First-principles data

Calculations on HgPbS2 [P-4m2] with DFT (PBEsol) (remark: doubtful: the cell and its end members may not have kept one structure) yield an energy relative to the composition-weighted average of HgS and PbS in their F-43m forms of 32.04 meV per atom.